MACE-MPA-0 (machine-learned potential) gives TiPtAg (P4/nmm) an elastic constant C44 of 70.56 GPa and a Poisson's ratio (Hill average) of 0.344.

MACE-MPA-0 (machine-learned potential) gives Ni$_{9}$CdIn$_{2}$ (P$\bar{3}$m1, No. 164) an elastic constant C44 of 59.14 GPa, a Poisson's ratio (Hill average) of 0.304, a longitudinal speed of sound in a polycrystal of 5.117 km/s, a transverse speed of sound in a polycrystal of 2.717 km/s and an elastic Debye temperature of 383.9 K.

PET-OMAD-S (machine-learned potential) predicts that Sn$_{7}$STe$_{6}$ (R$\bar{3}$m, No. 166) has an elastic constant C44 of 43.80 GPa, a Poisson's ratio (Hill average) of 0.288, a longitudinal speed of sound in a polycrystal of 3.395 km/s, a transverse speed of sound in a polycrystal of 1.851 km/s and an elastic Debye temperature of 198.3 K.

PBEsol predicts that CoIn$_{2}$ (I4/mcm, No. 140) has an elastic constant C44 of 44.12 GPa, a Drude plasma energy (mean over directions) of 5.361 eV, a Drude plasma energy (in the basal plane) of 5.897 eV, a Drude plasma energy (along c) of 4.084 eV, a resistivity times mean free path, ρλ (mean over directions) of 9.716 10⁻¹⁶ Ω m² and a resistivity times mean free path, ρλ (in the basal plane) of 7.923 10⁻¹⁶ Ω m².

r2SCAN predicts that GaY$_{2}$Ag (Fm$\bar{3}$m, No. 225) has an elastic constant C44 of 41.89 GPa, a Poisson's ratio (Hill average) of 0.286, a longitudinal speed of sound in a polycrystal of 4.388 km/s, a transverse speed of sound in a polycrystal of 2.404 km/s and an elastic Debye temperature of 278.9 K.

PET-OMAD-S (machine-learned potential) predicts that Zr2Nb2Zn (I4/mmm) has an elastic constant C44 of 29.63 GPa, a Poisson's ratio (Hill average) of 0.381, a longitudinal speed of sound in a polycrystal of 4.396 km/s, a transverse speed of sound in a polycrystal of 1.928 km/s and an elastic Debye temperature of 244.5 K.

r2SCAN gives ordered In$_{0.5}$Al$_{0.5}$O (P6$_{3}$/mmc, No. 194) an elastic constant C44 of 59.74 GPa, a Poisson's ratio (Hill average) of 0.248, a longitudinal speed of sound in a polycrystal of 7.040 km/s, a transverse speed of sound in a polycrystal of 4.075 km/s and an elastic Debye temperature of 592.9 K.

PET-MAD-S 1.6+D3(BJ) (machine-learned potential) gives Li$_{2}$AgBiCl$_{6}$ (R3, No. 146) an elastic constant C44 of 10.77 GPa, a Poisson's ratio (Hill average) of 0.325, a longitudinal speed of sound in a polycrystal of 3.283 km/s, a transverse speed of sound in a polycrystal of 1.671 km/s and an elastic Debye temperature of 197.4 K.

PET-OMat-S (machine-learned potential) predicts that Ti2InZn (P4/mmm) has an elastic constant C44 of 78.58 GPa, a Poisson's ratio (Hill average) of 0.281, a longitudinal speed of sound in a polycrystal of 5.021 km/s, a transverse speed of sound in a polycrystal of 2.771 km/s and an elastic Debye temperature of 354.4 K.

SevenNet-l3i5 (machine-learned potential) predicts that Li$_{5}$PS (P4/mmm, No. 123) has an elastic constant C44 of 45.66 GPa, a Poisson's ratio (Hill average) of 0.219, a longitudinal speed of sound in a polycrystal of 7.769 km/s, a transverse speed of sound in a polycrystal of 4.659 km/s and an elastic Debye temperature of 631.6 K.

MACE-MPA-0 (machine-learned potential) gives ZnRu$_{2}$B$_{2}$ (P4/mbm, No. 127) (remark: doubtful: the cell is unstable against strain in DFT) an elastic constant C44 of 116.0 GPa, a Poisson's ratio (Hill average) of 0.341, a longitudinal speed of sound in a polycrystal of 6.854 km/s, a transverse speed of sound in a polycrystal of 3.365 km/s and an elastic Debye temperature of 519.2 K.

PET-MAD-S 1.6 (machine-learned potential) gives Au4In3GaO8 (P-3m1) an elastic constant C44 of 15.69 GPa, a Poisson's ratio (Hill average) of 0.391, a longitudinal speed of sound in a polycrystal of 4.404 km/s, a transverse speed of sound in a polycrystal of 1.863 km/s and an elastic Debye temperature of 259.7 K.